Formula, Theory, Cobalt-fluorine distance in the activated complex (bond being broken) [angstrom], "Transition-state imaginary-mode wavenumber with immobile slab atoms, sign dropped [cm⁻¹]", "q_ads(TS), net Bader charge [e]", Zero-point energy correction to the forward activation energy [eV]
Co(PF3)3* dissociation into Co(PF3)2* and PF3* on Co(0001), rev-vdW-DF2, 2.64, 41, -0.29, -0.02